Simulation summary

Within r2SCAN+D3(BJ), a neutral Mo interstitial in WTiMo2S8 (space group Pmm2) (24-atom cell) (remark: doubtful: the cells may differ in a second way, such as a distortion that only some of them made, so their differences needn't come from the stated change) is found to have a near-Fermi-level density of states (DOS, window half-width ≈ 0.4 eV) of 0.296 states/eV per atom. Cd substituting for Ag in LaY4Ag (space group P4/mmm) (1 in 4) was studied in GGA-PBEsol, where its near-Fermi-level density of states (DOS, window half-width ≈ 0.4 eV) equals 1.413 states/eV per atom. Within HSE06+D3(BJ), a neutral Cl vacancy in ScHCl (space group R-3m) (24-atom cell) is found to have a near-Fermi-level density of states (DOS, window half-width ≈ 0.4 eV) of 0.145 states/eV per atom. The point defect V_{La} (q = 0) (next to 2 C and 4 Se) in La4CSe3 (space group P2/c) (supercell of 32 atoms) was studied in GGA-PBEsol, where its near-Fermi-level density of states (DOS, window half-width ≈ 0.4 eV) equals 0.329 states/eV per atom.